{"compound": "Zr4GaN3", "space_group": "Pm-3m", "method": "PBEsol", "density of states within about 0.2 eV of the Fermi level [states/eV per atom]": 0.361, "shear modulus (Hill average) [GPa]": 112.8, "Young's modulus (Hill average) [GPa]": 284.8, "elastic constant C11 [GPa]": 424.1, "elastic constant C12 [GPa]": 87.00, "elastic constant C44 [GPa]": 85.81}
{"compound": "Zn2MgP2", "space_group": "P-3m1", "method": "PBEsol", "hole mass (harmonic mean over directions) [m_e]": 0.280, "shear modulus (Hill average) [GPa]": 42.96, "Young's modulus (Hill average) [GPa]": 109.2, "elastic constant C11 [GPa]": 159.4, "elastic constant C12 [GPa]": 56.60}
{"compound": "Ca2BaAs2", "space_group": "P-3m1", "method": "HLE17", "calculated smallest direct gap [eV]": 2.123}
{"compound": "MgCaCs2As2", "space_group": "P-4m2", "method": "HSE06", "calculated smallest direct gap [eV]": 1.965, "shear modulus (Hill average) [GPa]": 13.58, "Young's modulus (Hill average) [GPa]": 33.48, "elastic constant C11 [GPa]": 49.28, "elastic constant C12 [GPa]": 11.64, "elastic constant C13 [GPa]": 12.28}
{"compound": "SrPb2S3", "space_group": "Immm", "system": "on the lattice of Ba2SrS3", "method": "PBEsol", "remark": "without LO-TO splitting", "highest zone-center phonon [cm⁻¹]": 176}
{"compound": "ZnAgAu2Y2Mg2", "space_group": "P-4m2", "method": "rVV10", "formation energy [eV per atom]": -0.6}
{"compound": "TaTi3C", "space_group": "Pm-3m", "method": "N12", "density of states within about 0.2 eV of the Fermi level [states/eV per atom]": 1.014, "shear modulus (Hill average) [GPa]": 77.67, "Young's modulus (Hill average) [GPa]": 203.4, "elastic constant C11 [GPa]": 286.6, "elastic constant C12 [GPa]": 123.9, "elastic constant C44 [GPa]": 75.31}
{"compound": "wolframite-type ScNbO4", "space_group": "P2/c", "system": "+3% biaxial strain in the (001) plane, other dimensions held", "method": "HSE06+BSE", "binding energy of the lowest direct exciton [eV]": 0.603, "energy of the lowest bright exciton [eV]": 4.508, "refractive index at 589 nm with excitons": 2.349}
{"compound": "Ga4HgP4Se", "space_group": "R3m", "system": "+1.5% biaxial strain in the (0001) plane", "method": "PBEsol", "remark": "without LO-TO splitting", "highest zone-center phonon [cm⁻¹]": 364}
{"compound": "MoW2TaP4", "space_group": "P3m1", "method": "SCAN", "formation energy [eV per atom]": -0.5}
{"compound": "IrSi", "space_group": "P21/c", "method": "r²SCAN", "density of states within about 0.2 eV of the Fermi level [states/eV per atom]": 0.087}
{"compound": "PbGa2Mg4Ba", "space_group": "P4/mmm", "method": "r²SCAN", "remark": "without LO-TO splitting", "highest zone-center phonon [cm⁻¹]": 236}
{"compound": "CoNiSi2", "space_group": "P4mm", "method": "r²SCAN", "resistivity times mean free path, ρλ (in the basal plane) [10⁻¹⁶ Ω m²]": 13.50, "resistivity times mean free path, ρλ (along c) [10⁻¹⁶ Ω m²]": 12.08}
{"compound": "ordered Al0.5Ga0.5O", "space_group": "Imm2", "method": "MACE-MPA-0 (machine-learned potential)", "remark": "doubtful: it relaxed to a cell whose proportions differ from the given one's by over 8%", "volume [Å³ per atom]": 13}
{"compound": "AlPd2LaMg", "space_group": "I-4m2", "method": "r²SCAN", "resistivity times mean free path, ρλ (along c) [10⁻¹⁶ Ω m²]": 21.25}
{"compound": "Fe3Mn5N2", "space_group": "I4/mmm", "method": "MACE-MPA-0 (machine-learned potential)", "formation energy [eV per atom]": -0.2}